DFT results

An O atom (bonded to 1 In and 2 Ga; 3.13 Å from the defect) at an O vacancy (charge 0; the missing O was bonded to 2 In and 1 Ga; nearest metals In at 1.0 Å, In at 2.2 Å, Ga at 2.9 Å, Ga at 3.4 Å and Zn at 3.7 Å) in amorphous InGaZnO4 (cooled at 270 K/ps) was studied in HSE06 on r2SCAN geometries (remark: such values missed their lab check; a learned potential made the glass; the structure isn't a minimum in HSE06), where its ¹⁷O quadrupolar coupling constant C_Q equals 5.54 MHz.